Computed values

PBEsol gives Lu substituting for Sc in Sc2ZnAl3 (R-3m) (1 in 8) a substitution energy of 0.1 eV.
MS1 gives lead substituting for gallium (9-fold site) in SrPt6Ga4 (P-6m2) (sublattice concentration 1/12) (remark: doubtful: it includes the strain energy of another functional's geometry) a substitution energy of 2.7 eV.
r²SCAN predicts that scandium substituting for ruthenium in K2NiF4-type Sr2RuO4 (sublattice concentration 1/5) (remark: doubtful: the cells may be in different spin or electronic states, so their differences needn't come from the stated change) has a substitution energy of -6.7 eV.
TM predicts that arsenic substituting for sulfur (site 4 of 4) in Pb6SnS7 (Immm) (sublattice concentration 1/14) (remark: doubtful: it includes the strain energy of another functional's geometry) has a substitution energy of 1.4 eV.
PBEsol predicts that scandium substituting for lanthanum in low-temperature orthorhombic La2CuO4 (sublattice concentration 1/8) has a substitution energy of 0.6 eV.
HSE06 predicts that cadmium substituting for palladium (site 2 of 5) in ScNbPd14 (P4/mmm) (sublattice concentration 1/28) has a substitution energy of -1.3 eV.
r²SCAN predicts that bromine substituting for chlorine (3-fold site) in Y2NCl3 (Pbcn) (sublattice concentration 1/12) has a substitution energy of 0.6 eV.
SevenNet-0 (machine-learned potential) predicts that gold substituting for lead (next to 5 Se and 1 Te) in Pb5Se2Te3 (Fmmm) (sublattice concentration 1/15) has a substitution energy of 1.4 eV.
PBEsol+D3 predicts that Si substituting for In (site 2 of 2) in In3Al2As5 (I-4m2) (1 in 9) (remark: doubtful: it includes the strain energy of another functional's geometry) has a substitution energy of 1.1 eV.
HSE06 gives selenium substituting for nitrogen in Z-phase NbCrN (sublattice concentration 1/8) a substitution energy of 4.0 eV.
optB88-vdW gives lithium substituting for cadmium in stannite Cu2CdGeSe4 (sublattice concentration 1/4) (remark: doubtful: it includes the strain energy of another functional's geometry) a substitution energy of -1.0 eV.
BEEF-vdW predicts that tin substituting for iridium in tetragonal VIr (sublattice concentration 1/16) (remark: doubtful: it includes the strain energy of another functional's geometry) has a substitution energy of 1.0 eV.
r²SCAN+SOC predicts that cadmium substituting for gold in BaAuZn2Ge (I4mm) (sublattice concentration 1/5) has a substitution energy of 0.9 eV.
HSE06 predicts that Sc substituting for Ca in Ca3AuSn3Ge2 (P31m) (1 in 9) has a substitution energy of 0.4 eV.
r²SCAN gives hafnium substituting for lanthanum in LaNi4Si (Cmmm) (sublattice concentration 1/6) a substitution energy of -0.1 eV.
rVV10 predicts that bromine substituting for selenium in W3VS7Se (P3m1) (sublattice concentration 1/4) has a substitution energy of 0.6 eV.
SOGGA11 gives arsenic substituting for niobium in A15 Nb3Au (sublattice concentration 1/24) (remark: doubtful: it includes the strain energy of another functional's geometry) a substitution energy of -0.2 eV.
r²SCAN+SOC gives Ca substituting for Mg (4-fold site) in Mg5ZnGa2 (P63/mmc) (1 in 30) (remark: doubtful: it includes the strain energy of another functional's geometry) a substitution energy of -0.3 eV.
r²SCAN predicts that tin substituting for aluminum in HfRuCoAl (F-43m) (sublattice concentration 1/8) has a substitution energy of 1.2 eV.
r²SCAN predicts that cadmium substituting for indium in InGaAl2O6 (R-3) (sublattice concentration 1/4) has a substitution energy of 3.3 eV.
SOGGA predicts that tin substituting for gallium (site 2 of 2) in Ga3Al5P8 (Amm2) (sublattice concentration 1/6) (remark: doubtful: it includes the strain energy of another functional's geometry) has a substitution energy of 1.5 eV.
HSE06 gives hafnium substituting for titanium in ZrTiTa2N4 (Pmm2) (sublattice concentration 1/4) a substitution energy of -0.1 eV.
LDA predicts that Ta substituting for Nb in CsNbCl6 (R-3m) (1 in 4) (remark: doubtful: it includes the strain energy of another functional's geometry) has a substitution energy of -0.7 eV.
PBEsol gives manganese substituting for silicon (next to 3 Ge and 1 Sn) in Sn5Ge4Si3 (P3m1) (sublattice concentration 1/9) (remark: doubtful) a substitution energy of 1.3 eV.
r²SCAN gives chlorine substituting for bromine (4-fold site) in CsPbBr3 (Cmcm) (sublattice concentration 1/18) a substitution energy of -0.3 eV.
r²SCAN+D3(BJ)-ATM predicts that scandium substituting for zirconium in CaZrP2 (R-3m) (sublattice concentration 1/7) has a substitution energy of 0.3 eV.
PBEsol gives cobalt substituting for silicon in beta-ZrSi (Cmcm) (sublattice concentration 1/12) a substitution energy of 1.3 eV.
PBEsol predicts that silver substituting for bismuth in Ga2SnBi2 (I4/mmm) (sublattice concentration 1/10) has a substitution energy of 0.3 eV.
TM predicts that silicon substituting for phosphorus in Al8PAs6Sb (Pmm2) (sublattice concentration 1/4) (remark: doubtful: it includes the strain energy of another functional's geometry) has a substitution energy of 2.2 eV.
HSE06 gives Cl substituting for C in V2AlC MAX phase (P63/mmc) (1 in 8) a substitution energy of 4.0 eV.
HSE06 predicts that Se substituting for As in K2SiAs2 (Ibam) (1 in 12) has a substitution energy of -0.1 eV.
TM gives cadmium substituting for indium (site 2 of 2) in ScIn2GaN4 (R3m) (sublattice concentration 1/8) (remark: doubtful: it includes the strain energy of another functional's geometry) a substitution energy of 1.7 eV.